compound  case  functional  result
clean TiN(100)  reaction Co(CO)3(NO) → O* + C3CoNO3* at a full inhibitor layer of aniline (bound by aniline → C6H6N* + ½ H2; 4.5 per nm²), 1.78 nm² of surface per supercell  r2SCAN+rVV10  d(N–O) of the reacting pair at the TS 1.77 Å; d(N–Ti) of the reacting pair at the TS 1.92 Å; d(O–Ti) of the reacting pair at the TS 1.94 Å
clean molybdenum (110) surface  reaction Mo(MeCp)(CO)2(NO) → O* + C8H7MoNO2* (Mo(MeCp)(CO)2(NO) = dicarbonyl(methylcyclopentadienyl)(nitrosyl)molybdenum) at a full inhibitor layer of aniline (bound by aniline → C6H6N* + ½ H2; 2.6 per nm²), less one molecule per cell,, 1.54 nm² of surface per supercell  r2SCAN+rVV10  d(N–O) of the reacting pair at the TS 1.66 Å; d(N–Mo) of the reacting pair at the TS 2.07 Å; d(O–Mo) of the reacting pair at the TS 2.87 Å